{"compound": "RbFeMo₂O₈", "space_group": "P3̄, trigonal", "system": "(101̄0) face, 4.9 Å film", "method": "HSEsol", "remark": "not the ground state", "net magnetic moment [μB/atom]": 0.2}
{"compound": "CoCu₃", "space_group": "P6̄m2, hexagonal", "system": "(112̄0) face, 6.2 Å film", "method": "HSE06", "remark": "doubtful: the cells may be in different spin or electronic states, so their differences needn't come from the stated change", "net magnetic moment [μB/atom]": 0.5}
{"compound": "Fe₂Pt₃Ni", "space_group": "P4/mmm, tetragonal", "method": "PBEsol", "net magnetic moment [μB/atom]": 1.2}
{"compound": "GdLa₂O₃", "space_group": "P3̄m1, trigonal", "method": "r2SCAN", "net magnetic moment [μB/atom]": 1.1}